First-principles data

ScIrCoGe (space group F-43m) / r²SCAN / net moment: 0.26 μB/atom
hexagonal Al3 Pd2 U1 (space group P6/mmm, hexagonal) / optB88-vdW+SOC (remark: not the ground state) / net moment: 0.28 μB/atom
tetragonal Co4 Cu1 In5 (space group P4/mmm, tetragonal) / optB86b-vdW / net moment: 0.13 μB/atom
trigonal Al1 Co7 Mo1 Ta3 (space group P3m1, trigonal) / r²SCAN (remark: doubtful) / net moment: 0.09 μB/atom
L12 TiCo3, +1.5% biaxial strain in the (110) plane / LDA / net moment: 0.00 μB/atom
MnPd3Cu4 (space group Immm) / BEEF-vdW / net moment: 0.56 μB/atom
rhombohedral Am1 F2 O2 Rb1 (space group R-3m, rhombohedral), +2.25% biaxial strain in the (11-20) plane / PBEsol / net moment: 0.67 μB/atom
tetragonal C2 Os1 U2 (space group I4/mmm, tetragonal), +3.6% biaxial strain in the (001) plane, other dimensions held / PBEsol / net moment: 0.10 μB/atom
Na2AlFeO4 (space group P2/m) / mTASK / net moment: 0.00 μB/atom
alpha-PuSi2 / LDA (remark: not the ground state) / net moment: 1.76 μB/atom
orthorhombic Ce1 Cu2 La3 O8 (space group Amm2, orthorhombic), at 6 GPa / HSE06 / net moment: 0.01 μB/atom
MoAu5 (space group P2/m), +1.6% biaxial strain in the (001) plane / LDA / net moment: 0.00 μB/atom
monoclinic Cr1 F3 Rb1 (space group C2/m, monoclinic) / HSE06 / net moment: 0.80 μB/atom
CrIr3 (space group Pm-3m) / PBEsol / net moment: 0.30 μB/atom
tetragonal B2 Fe1 Ir1 Sc1 (space group I-4m2, tetragonal) / BLYP / net moment: 0.37 μB/atom
monoclinic Nb1 Te4 Ti2 (space group C2/m, monoclinic), +0.75% biaxial strain in the (001) plane / r²SCAN / net moment: 0.33 μB/atom
tetragonal Fe1 Lu1 N1 O1 (space group P4/mmm, tetragonal), spins up-up-down-down / AM05 / net moment: 0.00 μB/atom
hexagonal Hg1 Ni1 Sn2 U2 (space group P-6m2, hexagonal) / SOGGA11 / net moment: 0.00 μB/atom
tetragonal Ag3 Co1 Ti4 (space group P4/mmm, tetragonal) / r2SCAN+rVV10 / net moment: 0.51 μB/atom
tetragonal Ag1 Cr1 Pd2 (space group P4/mmm, tetragonal), at 4 GPa / rVV10 / net moment: 0.86 μB/atom
Fe6GaCd (space group P4/mmm) / HSE06 (remark: doubtful: it relaxed to a cell whose proportions differ from the given one's by over 8%) / net moment: 2.21 μB/atom
monoclinic Br2 Fe1 H4 O2 (space group C2/m, monoclinic), spins up-up-down-down / r²SCAN / net moment: 0.00 μB/atom
γ′-Co4N, +1% uniaxial strain along [001] / AM05+SOC / net moment: 1.23 μB/atom
Co3RuAg6Cu6 (space group Pm), +0.5% uniaxial strain along [100] / PBEsol / net moment: 0.33 μB/atom
monoclinic Fe3 Ni4 Pt1 (space group C2/m, monoclinic) / TM / net moment: 1.42 μB/atom
tetragonal B1 Fe1 Y1 (space group P4/nmm, tetragonal), +3% biaxial strain in the (001) plane / MS1 / net moment: 0.35 μB/atom
GeTiSe3 (space group R-3) / MS0 / net moment: 0.20 μB/atom
monoclinic Ni5 Sn1 (space group C2/m, monoclinic), spins ferromagnetic / BEEF-vdW / net moment: 0.10 μB/atom
cubic F6 In1 V1 (space group Fm-3m, cubic), on the lattice of LuVF6 / TPSS / net moment: 0.25 μB/atom
tetragonal Au5 Ir4 Ni1 (space group P4/mmm, tetragonal) / BEEF-vdW / net moment: 0.25 μB/atom
MnS2 (space group P63mc), spins up-down-up-down / r2SCAN+rVV10 / net moment: 0.00 μB/atom
cubic Fe1 Mn1 Pt1 Sn1 (space group F-43m, cubic), at 4 GPa / PBEsol / net moment: 1.27 μB/atom